Calculations on orthorhombic Y2CuSi3 [Imm2] with r²SCAN (remark: metallic, and in good metals electrons carry most of the heat) yield a K/μ of 1.51, a speed of sound (longitudinal) of 6.44 km s⁻¹, a S-wave velocity VS of 3.82 km s⁻¹, an average sound velocity of 4.23 km s⁻¹, a Debye temperature TD of 475 K and a minimal lattice thermal conductivity (k_min) of 1.1 W m-1 K-1.

Calculations on ScGaSi [C2/m] with r²SCAN (remark: metallic, and in good metals electrons carry most of the heat) yield a K/μ of 1.64, a speed of sound (longitudinal) of 6.14 km s⁻¹, a S-wave velocity VS of 3.56 km s⁻¹, an average sound velocity of 3.95 km s⁻¹, a Debye temperature TD of 458 K and a minimal lattice thermal conductivity (k_min) of 1.1 W m-1 K-1.

Calculations on Ca3Ta2O8 [Cmce] with r²SCAN yield a K/μ of 2.12, a speed of sound (longitudinal) of 5.24 km s⁻¹, a S-wave velocity VS of 2.82 km s⁻¹, an average sound velocity of 3.15 km s⁻¹, a Debye temperature TD of 379 K and a minimal lattice thermal conductivity (k_min) of 0.99 W m-1 K-1.

Calculations on Ca3Ag2Al9 [Immm] with r²SCAN (remark: metallic, and in good metals electrons carry most of the heat) yield a K/μ of 1.33, a speed of sound (longitudinal) of 6.24 km s⁻¹, a S-wave velocity VS of 3.82 km s⁻¹, an average sound velocity of 4.22 km s⁻¹, a Debye temperature TD of 463 K and a minimal lattice thermal conductivity (k_min) of 1.0 W m-1 K-1.

With r²SCAN, we obtain for Ti8AgZn3 [P4/mmm] (remark: metallic, and in good metals electrons carry most of the heat) a K/μ of 2.13, a speed of sound (longitudinal) of 5.83 km s⁻¹, a S-wave velocity VS of 3.13 km s⁻¹, an average sound velocity of 3.50 km s⁻¹, a Debye temperature TD of 410 K and a minimal lattice thermal conductivity (k_min) of 1.0 W m-1 K-1.

Calculations on tetragonal MgSc8S4 [I4/m] with r²SCAN (remark: metallic, and in good metals electrons carry most of the heat) yield a K/μ of 1.84, a speed of sound (longitudinal) of 6.28 km s⁻¹, a S-wave velocity VS of 3.53 km s⁻¹, an average sound velocity of 3.92 km s⁻¹, a Debye temperature TD of 423 K and a minimal lattice thermal conductivity (k_min) of 0.97 W m-1 K-1.

Calculations on orthorhombic La2GaSi3 [Imm2] with r²SCAN (remark: metallic, and in good metals electrons carry most of the heat) yield a K/μ of 1.66, a speed of sound (longitudinal) of 5.17 km s⁻¹, a S-wave velocity VS of 2.99 km s⁻¹, an average sound velocity of 3.32 km s⁻¹, a Debye temperature TD of 352 K and a minimal lattice thermal conductivity (k_min) of 0.79 W m-1 K-1.

With r2SCAN+rVV10, we obtain for orthorhombic SrSc2Se4 [Pnma] a K/μ of 1.78, a speed of sound (longitudinal) of 4.89 km s⁻¹, a S-wave velocity VS of 2.77 km s⁻¹, an average sound velocity of 3.08 km s⁻¹, a Debye temperature TD of 316 K and a minimal lattice thermal conductivity (k_min) of 0.69 W m-1 K-1.

Calculations on orthorhombic Mn3Ga2Al [Cmmm] with r²SCAN (remark: metallic, and in good metals electrons carry most of the heat) yield a K/μ of 1.41, a speed of sound (longitudinal) of 5.47 km s⁻¹, a S-wave velocity VS of 3.31 km s⁻¹, an average sound velocity of 3.65 km s⁻¹, a Debye temperature TD of 451 K and a minimal lattice thermal conductivity (k_min) of 1.2 W m-1 K-1.

Calculations on cubic Mn4GeSe8 [F-43m] with r²SCAN (remark: metallic, and in good metals electrons carry most of the heat) yield a K/μ of 2.42, a speed of sound (longitudinal) of 3.69 km s⁻¹, a S-wave velocity VS of 1.91 km s⁻¹, an average sound velocity of 2.13 km s⁻¹, a Debye temperature TD of 225 K and a minimal lattice thermal conductivity (k_min) of 0.52 W m-1 K-1.

Calculations on Er2RhSi3 [P63/mmc] with r²SCAN (remark: metallic, and in good metals electrons carry most of the heat) yield a K/μ of 1.49, a speed of sound (longitudinal) of 5.34 km s⁻¹, a S-wave velocity VS of 3.18 km s⁻¹, an average sound velocity of 3.52 km s⁻¹, a Debye temperature TD of 396 K and a minimal lattice thermal conductivity (k_min) of 0.93 W m-1 K-1.

With r²SCAN, we obtain for tetragonal Sc2NiCu [P4/mmm] (remark: metallic, and in good metals electrons carry most of the heat) a K/μ of 2.38, a speed of sound (longitudinal) of 5.53 km s⁻¹, a S-wave velocity VS of 2.87 km s⁻¹, an average sound velocity of 3.21 km s⁻¹, a Debye temperature TD of 377 K and a minimal lattice thermal conductivity (k_min) of 0.98 W m-1 K-1.